Simulation summary

[PBEsol+D3(BJ)] InPS3Se (P1): effective mass of electrons = 0.33 m_0
[r2SCAN] NaAgCdGeO4 (I-4): effective mass of electrons = 0.32 m_0
[PBEsol] LiHBrI (Pm): effective mass of electrons = 0.34 m_0
[r2SCAN+D3(BJ)-ATM] ordered BaYAgS2Te0.5Se0.5 (Amm2): effective mass of electrons = 0.82 m_0
[PBEsol+D3] ordered Cu2SiS2Te0.5Se0.5 (Cm): effective mass of electrons = 0.29 m_0
[r2SCAN+D4] cesium lanthanum bismuth sulfide Cs2LaBiS4 (P2/m): effective mass of electrons = 0.41 m_0
[LDA] ordered SrBr0.75Cl0.25I (P1): effective mass of electrons = 0.30 m_0
[r2SCAN+rVV10] Br6Li2Te (R-3) (remark: doubtful): effective mass of electrons = 1.23 m_0
[WC] lithium magnesium phosphide LiMgP (R-3m): effective mass of electrons = 0.38 m_0
[MVS] InNa2SbTe4 (P2/m): effective mass of electrons = 0.32 m_0
[LDA] In2SbScTe6 (Pm) (remark: doubtful): effective mass of electrons = 0.43 m_0
[optB88-vdW] CsMg4P2As (P4/mmm): effective mass of electrons = 0.34 m_0
[AM05] ordered Hg0.2Mg0.8S (I-4m2): effective mass of electrons = 0.27 m_0
[r2SCAN] Cs2AuCuSe2 (C2/m): effective mass of electrons = 0.40 m_0
[rMS-RPBEl] LiTiNO (P-6m2) (remark: doubtful): effective mass of electrons = 0.73 m_0
[HSE06] sodium mercury indium telluride Na3Hg2In3Te8 (P-4): effective mass of electrons = 0.15 m_0
[HSE06] Al3Bi3CdTe3Zn2 (Cm): effective mass of electrons = 0.05 m_0
[TASK] AlAs2B2P (Imm2): effective mass of electrons = 0.35 m_0
[LAK] AsCaCdPSr (Cmc21): effective mass of electrons = 0.39 m_0
[M11-L] Hg3Se2Te (C2): effective mass of electrons = 0.24 m_0
[SG4] BeMg3S2Se2 (R3m): effective mass of electrons = 0.22 m_0
[PBEsol+D3(BJ)-ATM] MgSnF6 (Fm-3m): effective mass of electrons = 0.61 m_0
[PBEsol] BaHInSi (P3m1): effective mass of electrons = 0.34 m_0
[PBEsol] ordered Mg0.4Zn0.6S0.8Se0.2 (R3m): effective mass of electrons = 0.18 m_0
[PBEsol] ordered Al0.75Ga0.25O (P1) (remark: doubtful): effective mass of electrons = 0.61 m_0
[PBEsol] Ga4GeO4 (I-4): effective mass of electrons = 0.13 m_0
[rMS-RPBEl] Cs2MgSiTe4 (I-42m): effective mass of electrons = 0.67 m_0
[MN15-L] ScGa2AlN4 (P-4m2): effective mass of electrons = 0.29 m_0
[rVV10] ordered GaAlTe2.5Se0.5 (Cm): effective mass of electrons = 0.09 m_0
[mBJ] ordered MgS0.4Se0.6 (Imm2): effective mass of electrons = 0.30 m_0
[LDA] barium strontium oxide Ba2SrO3 (Cmcm) (remark: doubtful): effective mass of electrons = 0.59 m_0
[PBEsol] ordered Ca0.5Sr0.5I0.5Cl1.5 (R3m) (remark: doubtful): effective mass of electrons = 0.39 m_0